Calculated properties

Q: What does rev-vdW-DF2 give for an ordered monolayer of C6H6O (R-OH → RO* + H*, R = phenyl, H* on a surface anion) on bare tetragonal SrTiO3(001), TiO2-ended (3.3 molecules per nm², 1 per cell) (remark: this kind of calculation missed its lab check; such tilts were far too large)?
A: The polar angle of the tail axis measured from the substrate normal is 60 degrees.

Task: estimate the ωB97M-V//r2SCAN+rVV10 result for the reaction HfH3* + F* + H2(g) → HfH4* + HF(g) at a top Hf atom (originally bonded to 6 F) on (-111) HfF4 (1.78 nm² cell) (remark: not checked against measurements).
Answer: reaction energy of the ligand uptake step 2.18 eV

Task: estimate the RPBE//rev-vdW-DF2 result for the reaction Ta((CH3)3CN)(N(CH3)2)3(NH)* → Ta((CH3)3CN)(N(CH3)2)2(NH)* + N(CH3)2* on N-terminated ε-TaN(10-11) (remark: this method puts whole depositions too far uphill).
Answer: ΔEr (each adsorbed species calculated separately) -1.80 eV

Q: What does RPBE//rev-vdW-DF2 give for MoO2I2* dissociation to MoO2I* + I* on NH/Mo(321) with 12.6 NH species/nm² (1.11 nm² cell)?
A: The ETS relative to the gas-phase reactant is -1.85 eV and the difference in gas-referenced transition-state energy between the covered and clean surfaces (covered − clean) is 2.81 eV.

Task: estimate the r2SCAN+rVV10 result for a freestanding HfO2 membrane with (001) faces and 6 cation layers, derived from the monoclinic P21/c polymorph (2×1 cell, bare, doped with 1 Ce for Hf per 53 Å² cell, dopants in the middle layers) (remark: not checked against measurements).
Answer: average change in bond vectors upon doping, cation layer 1 counted inward from the surface, mean over both sides 0.03 Å, average change in bond vectors upon doping, cation layer 2 counted inward from the surface, mean over both sides 0.05 Å and average change in bond vectors upon doping, cation layer 3 counted inward from the surface, mean over both sides 0.08 Å

Q: What does G0W0@ωB97X-D3(BJ)//ωB97X-D3(BJ) give for gaseous Ir(OMe) (name: methoxoiridium) (remark: not checked against measurements)?
A: The negative of the energy of occupied level 1 relative to vacuum, counted from the highest, degenerate levels grouped is 7.9 eV, the negative of the energy of occupied level 2 relative to vacuum, counted from the highest, degenerate levels grouped is 8.5 eV, the negative of the energy of occupied level 3 relative to vacuum, counted from the highest, degenerate levels grouped is 8.7 eV, the negative of the energy of occupied level 4 relative to vacuum, counted from the highest, degenerate levels grouped is 8.8 eV, the negative of the energy of occupied level 5 relative to vacuum, counted from the highest, degenerate levels grouped is 9.1 eV and the negative of the energy of occupied level 6 relative to vacuum, counted from the highest, degenerate levels grouped is 9.6 eV.

Q: What does HSE06 give for N on P's site next to a vacancy of Ga in zinc-blende GaP in F-43m (in its lowest form at each charge) (remark: not checked against measurements)?
A: The change in charged-state formation energy at EF = VBM, q = -3, hydrostatic ΔV/V = -1.5% is -216 meV, the change in charged-state formation energy at EF = VBM, q = -3, hydrostatic ΔV/V = +1.5% is 188 meV, the formation energy relative to the unstrained crystal at -2% biaxial strain in the (001) plane, most stable orientation, defect charge -3, Fermi energy at the valence band edge is -610 meV, the formation energy relative to the unstrained crystal at +2% biaxial strain in the (001) plane, most stable orientation, defect charge -3, Fermi energy at the valence band edge is -159 meV, the formation energy at -1% strain under [110] uniaxial stress relative to the unstrained crystal, charge state -3, energetically most favourable orientation, Fermi level at the valence band maximum is -287 meV and the formation energy at +1% strain under [110] uniaxial stress relative to the unstrained crystal, charge state -3, energetically most favourable orientation, Fermi level at the valence band maximum is -58 meV.

Q: What does B3LYP-D4/C-PCM give for the second transition state in the aqueous oxidation of the Si-Si bond of SiF3-Si(GeH3)3 (a cluster model of SiGe) by HO2⁻ (3 further explicit waters, etchant at 1 mol/L, multistep oxidation; at this point: Si-O forms, Si-Si breaks, O-O breaks and H transfer)?
A: The length of the Si–Si bond to the leaving group is 2.478 Å and the magnitude of the unstable-mode frequency is 418 cm⁻¹.

Q: What does PBEsol ΔSCF on r2SCAN+rVV10 geometries give for a surface Hf atom (bonded to 3 O and 4 F, and to O of the adsorbate; 2.1 Å below the adsorbate-free surface's top heavy atom) beside intact adsorbed CoCp(CO)2 on fluorinated monoclinic HfO2(-111) with a surface F density of 18.3 × 10¹⁴ cm⁻² (coverage 0.76 per nm²) (remark: its lab check passed, but had no case like this; the surface is metastable, as it has a lower form; a bond of the surface opens; less sure, as electrons probably drifted into a level that the hole pulls down; less sure for a transition metal in a compound)?
A: The binding energy offset of the hafnium 4f7/2 photoemission peak from the substrate's own peak is 0.65 eV.

Task: estimate the transition-state theory with Eckart tunneling on PW6B95-D3(BJ)//ωB97X-D3(BJ) result for the gas-phase oxidative addition NbHCp2 + H2O → NbH2Cp2(OH) (remark: the same calculation in ωB97M-V missed its lab check on rates; needs a change of spin, so may be far slower; may be far slower at low pressure).
Answer: base-10 logarithm of the bimolecular rate constant in cm³ molecule⁻¹ s⁻¹ for the singlet path at 100 °C in the high-pressure limit -17.4, base-10 logarithm of the bimolecular rate constant in cm³ molecule⁻¹ s⁻¹ for the singlet path at 200 °C in the high-pressure limit -16.8, base-10 logarithm of the bimolecular rate constant in cm³ molecule⁻¹ s⁻¹ for the singlet path at 300 °C in the high-pressure limit -16.3 and base-10 logarithm of the bimolecular rate constant in cm³ molecule⁻¹ s⁻¹ for the singlet path at 400 °C in the high-pressure limit -15.9

Q: What does optB88-vdW//rev-vdW-DF2 give for Si2H6* → SiH3SiH2* + H* on Ru(0001) already carrying 11.8 × 10¹⁴ F adatoms/cm² (1.02 nm² cell) (remark: the same calculation in rev-vdW-DF2 missed its lab check on clean surfaces' barriers; it may split as it lands; the barrier may be too high, as the path starts above the reactants' lowest state; an earlier saddle may be higher)?
A: The activation barrier relative to the adsorbed reactant is 0.78 eV.

Task: estimate the r2SCAN on r2SCAN+rVV10 geometries result for a surface Si atom (bonded to 4 Si, and to Ru of the adsorbate; 1.9 Å below the adsorbate-free surface's top heavy atom) beside reacted RuO4 (split into HO3Ru (with H from the slab, on Si) and O (on Si)) on H–Si(110) (one Si–H bond per top-layer atom) (coverage 0.80 per nm²) (remark: other products may be lower).
Answer: Bader atomic charge q(Si) in the electronic ground state -0.20 e and Bader charge on Si in the core-hole state, including the charge of the hole -1.18 e

Q: What does HSE06//r2SCAN+rVV10 give for the reaction HF(g) → HF(surface, split or whole) on HF/GeO2(110) (rutile, 0.9 molecules nm⁻² adsorbed on the clean surface) (1.07 nm² cell) (remark: not checked against measurements; sensitive to the slab's thickness)?
A: The cumulative average reaction energy up to this coverage, starting from zero is -1.63 eV.

Q: What does TASK give for an Al vacancy near the interface of a Si3N4 layer on the polar faces of Al0.25Ga0.75N (3.2 Å into the Al0.25Ga0.75N from interface 1, the metal face, (0001), of Al0.25Ga0.75N against Si3N4, at a site bonded to 4 N) (remark: one site in one model; the defect moves or rebonds away from this site; the same calculation in HSE06 missed its lab check)?
A: The effective Hubbard correlation energy U of the defect at charge -1 is 0.36 eV.

Q: What does HSE06 on r2SCAN geometries give for an O atom (bonded to 1 Ga and 2 Zn; 2.10 Å from the defect) at an O vacancy with one H 3.6 Å away (charge -1; as H on metal; the missing O was bonded to 2 Ga and 1 Zn; the metals nearest to the vacant site are Ga at 1.5 Å, Ga at 1.6 Å, Zn at 2.1 Å, Ga at 3.2 Å and Ga at 3.2 Å) in amorphous gallium zinc oxide with an atomic Ga:Zn ratio of 2:1 (remark: such values missed their lab check; a learned potential made the glass; metals trap two of the electrons; includes a lasting rearrangement of the glass)?
A: The ¹⁷O quadrupolar coupling constant C_Q is 4.43 MHz.

Task: estimate the ωB97M-V/SMD//B3LYP-D4 result for the second reaction intermediate for Si–N bond cleavage by H3PO4 in the silicon nitride cluster model SiF3-NHSiH3 in aqueous solution (1 further explicit water, etchant at 1 mol/L, associative path; at this point: adduct).
Answer: Si–N(leaving group) Wiberg bond index 0.46, IAO-derived charge of the silicon center 2.03 e, IAO charge on the leaving N -0.95 e and Wiberg bond index of the newly formed Si–O bond 0.62